First-principles data

PBE0-D3(BJ)/SMD//B3LYP-D4 gives H3PO4-assisted hydrolysis of the Si–N bond in the silicon nitride cluster model Si(OH)2F-NHSiH3 in aqueous solution (3 further explicit waters, etchant at 1 mol/L, associative path) (remark: this method missed its lab check) a ΔG‡ of TS4 (Si–N bond scission) measured from the separated reactants at 25 °C of 20.3 kJ mol⁻¹ and a Gibbs energy ΔG of the post-reactive complex relative to the reactants at infinite separation (25 °C) of -26.6 kJ mol⁻¹. ωB97X-D3(BJ) gives the transition state of the gas-phase protolysis Pt(MeCp)(CH3)3 + HCl → Pt(CH3)3Cl + MeCpH (singlet path; MeCpH: 1-methylcyclopentadiene) a breaking Pt–C bond length of 2.33 angstrom, a bond order (Mayer) of the Pt–C bond undergoing cleavage of 0.94, a breaking H–Cl bond length of 1.32 angstrom, a bond order (Mayer) of the H–Cl bond undergoing cleavage of 0.85, a distance between the Pt and Cl atoms of the bond being made of 3.00 angstrom and a Mayer bond order (MBO) of the Pt–Cl bond being formed of 0.21. PBE0-D3(BJ) gives the gas-phase reaction Zr(NMe2)4 + HF → ZrF(NMe2)3 + HNMe2 an absolute value of the TS imaginary frequency of 68 cm⁻¹, an interatomic distance between fluorine and hydrogen in the transition state, for the bond that breaks of 1.030 angstrom, an interatomic distance between zirconium and nitrogen in the transition state, for the bond that breaks of 2.167 angstrom, a dTS(N-H), forming bond of 1.450 angstrom and a dTS(Zr-F), forming bond of 3.066 angstrom. r2SCAN predicts that the H interstitial paired with the O interstitial (H(i)–O(i)) in silicon-I (charge +1, Cs symmetry, local vibrational mode: the 2nd highest of 4, shared by the defect's O and H) has a fraction of the mode's kinetic energy localized on the defect's H atom of 0.69, a fraction of the mode's kinetic energy localized on the defect's O atom of 0.25, a kinetic energy distribution (KED) fraction for one silicon atom 1.58 Å from the defect's hydrogen of 0.03, a kinetic energy distribution (KED) fraction for one silicon atom 1.66 Å from the defect's oxygen of 0.02 and an angle between ⟨111⟩ and the displacement of the defect H atom of 24 degrees. ωB97X-D3(BJ) gives gaseous XeF4⁻ (doublet, anion of: xenon tetrafluoride) a shortest center-to-ligand Xe-F distance of 1.981 angstrom, a longest Xe–F distance from the central atom to a ligand of 2.330 angstrom, a F-Xe-F bond angle (min.) of 86 degrees and a ∠(F–Xe–F)_max of 180 degrees. one-shot HSE06 on r²SCAN+rVV10 orbitals and geometries gives an isolated slab with 6 metal-atom layers built from bulk P21/c HfO2 in the (010) orientation (with 1 × (3 O replaced by 2 N) on each face per 26 Å² cell) (remark: this method missed its lab check; the k-mesh can miss a band edge) an ionization energy from the bulk VBM averaged over both surfaces of 9.01 eV. rev-vdW-DF2//r²SCAN+rVV10 predicts that ZrCl4 adsorbed on hydroxylated wurtzite ZnO(10-10), with 3.0 terminal OH, 3.0 bridging OH and 3.0 H2O per nm² (coverage 0.75 per nm², intact) (remark: not checked against measurements; a bond of the surface opens) has an adsorption energy (negative if bound) of -1.84 eV. ωB97X-D3(BJ) gives gaseous GaMe2(NHMe)⁻ (doublet, anion of: dimethyl(methylamido)gallium) (remark: the ion is at best metastable) a gallium–carbon distance (centre to ligand) of 2.027 angstrom, a distance between Ga and N of 1.931 angstrom, a C-Ga-C bond angle of 114 degrees and a carbon–gallium–nitrogen angle of 108 degrees. harmonic transition-state theory on optB88-vdW//rev-vdW-DF2 predicts that the reaction RuCp2* → Ru(cyclo[CCHCHCHCH])(Cp)* + H* on Ru(0001) precovered with 10.1 H per nm² (1.59 nm² cell) (remark: the same calculation in rev-vdW-DF2 missed its lab check on clean surfaces' barriers; the search may have missed a lower arrangement of the layer; any barrier to entering the layer is left out; may be too fast, as any rise to the separated fragments isn't counted) has a log10(sr) at 300 °C, with sr the reactive sticking coefficient without blocking by the layer of 0.0. rev-vdW-DF2 with HSE06 band edges predicts that P on Si's site in ZrSiO4 (I41/amd) (with the pure elements as reservoirs) (remark: not checked against measurements) has a formation energy ΔEf with the Fermi level at the center of the bandgap of 1.64 eV and a stable charge state q at midgap EF of 1 e. LAK gives La on Hf's site in a stack of amorphous HfO2 between Ti3AlC(001) electrodes (2.7 Å from the electrode's outer plane at interface 1, at a site bonded to 1 Al + 5 O, 7.2×10¹³ per cm²) (remark: one site in one model) a change in the electrode's Bader electron count caused by the defect of -0.17 and a net Bader charge of the La atom of 2.04 e. PBEsol on r²SCAN geometries predicts that Nb_i in amorphous WN (relaxed from the largest voids, mean over sites) (remark: not checked against measurements; a learned potential made the glass) has an E_sol vs. bulk Nb of -1.33 eV. r²SCAN+rVV10 predicts that the reaction H2(g) → H* + H* (dissociative adsorption; H goes to the N rest atom and H to the Ga adatom) at an adatom and the nearest rest atom (bare Ga and bare N) on clean GaN(000-1)-(2×2) with Ga adatoms (1.05 nm² cell) has a d(H–N) at the TS (bond formed) of 1.56 angstrom, a d(H–Ga) at the TS (bond formed) of 2.08 angstrom, a R(H-H) in the transition-state geometry, bond broken of 0.92 angstrom and a lower bound on the magnitude of the imaginary frequency at the transition state of 719 cm⁻¹. HSE06 predicts that Sr on In's site in zinc-blende InAs (F-43m) has a nearest-neighbour Sr–As distance, charge state 0 of 2.87 angstrom, a Sr off-site displacement, q = 0 of 0.97 angstrom, a nearest-neighbour Sr–As distance, charge state -1 of 2.90 angstrom and a Sr off-site displacement, q = -1 of 0.93 angstrom. r²SCAN+rVV10 gives F adatom on clean Cu(100) (coverage 0.99 per nm²) a shortest bond from adsorbate F to surface Cu of 1.94 angstrom. HSE06 predicts that a P atom occupying a Si lattice site paired with a Si vacancy defect (PSi–VSi) in zinc-blende Si0.5Ge0.5 (an ordered alloy, charge 0, spin 1/2, about C1 symmetry, nucleus: Si with 4 Ge at 2.40 to 2.41 Å, 2.4 Å from the atom with the most spin) (remark: the ground state is unsure; the isotropic part lacks core polarization) has a ²⁹Si principal hyperfine coupling constant (smallest in magnitude) of -3.22 MHz, a middle principal silicon-29 HFC value by magnitude of -5.40 MHz and a largest-magnitude principal value of the ²⁹Si hyperfine tensor of -17.8 MHz. HSE06 on r²SCAN geometries gives Mo_i in amorphous Al2O3 (charge +4, Fermi level at mid-gap, mean over cells' lowest sites) (remark: not checked against measurements; a learned potential made the glass) an insertion energy relative to an isolated Mo atom of -3.10 eV. HSE06 (relaxed in HSE06) predicts that interstitial H in non-crystalline Ga-Zn oxide of metal ratio Ga:Zn = 1:1 (mean over sites) (remark: a learned potential made the glass; not checked against measurements; in r2SCAN it would probably ionise first at some sites) has a lowest Em for one H jump from metal to metal, charge -1 of 0.80 eV. PBEsol gives B19 MoPt (r2SCAN structure, axes b < a < c) a product of bulk resistivity and electron mean free path for current along a, with constant mean free path of 8.10 ×10⁻¹⁶ Ω m², a (ρ₀λ)_b, constant mean free path of 7.36 ×10⁻¹⁶ Ω m², a ρ₀λ product along c (constant mean free path approximation) of 16.4 ×10⁻¹⁶ Ω m² and a ρλ product (constant mean free path, from the direction-averaged conductivity) of 9.36 ×10⁻¹⁶ Ω m². CCSD(T)//ωB97X-D3(BJ) predicts that the gas-phase DEA pathway of IrO2(OH) with IrO2⁻ as the ionic fragment and OH as the neutral fragment (remark: not checked against measurements; some of this molecule's thresholds have a large triples correction) has a 0 K thermochemical threshold energy of -0.02 eV. r²SCAN+rVV10//rev-vdW-DF2 gives the reaction Co(CH2CHCH2)* + O* → Co(CH2CHCH)* + OH* on the Co(0001) surface (remark: this method puts whole depositions too far uphill) a reaction energy with each species adsorbed separately of -0.12 eV. ωB97X-D3(BJ) gives gaseous GeBrI2⁻ (singlet, anion of: bromodiiodogermyl radical) a Hirshfeld charge on Ge of 0.02 e, a Hirshfeld charge on Br of -0.33 e and a Hirshfeld charge on each I atom of -0.34 e. harmonic transition-state theory on rev-vdW-DF2 predicts that the surface reaction HCOOH(ads) → COOH(ads) + H(ads) on Cp-covered Mo(110) (2.3 Cp nm⁻²) (1.75 nm² cell) (remark: this method missed its lab check on clean surfaces' barriers) has a 200 °C forward rate constant, log10(k/s⁻¹) of 11.1, a 300 °C forward rate constant, log10(k/s⁻¹) of 11.5, a 400 °C forward rate constant, log10(k/s⁻¹) of 11.8 and a log10 of the reverse rate constant in s⁻¹ at 300 °C, per site at unit coverages of 5.2. DLPNO-CCSD(T)/CBS//B3LYP-D4 plus ωB97M-V/SMD solvation gives the cleavage of the Si–Br bond in SiH2(SiH3)–Br (a cluster model of halogen-etched silicon) by HF in aqueous solution (3 further explicit waters, etchant at 1 mol/L, associative path) (remark: this method missed its lab check; rough, as its top isn't a saddle) an effective activation Gibbs energy at 25 °C (maximum rise above the lowest preceding minimum, reactants included) of 39.1 kJ mol⁻¹ and a log10(k_Eyring/s⁻¹) per bond at 25 °C with 1 mol/L etchant of 5.9.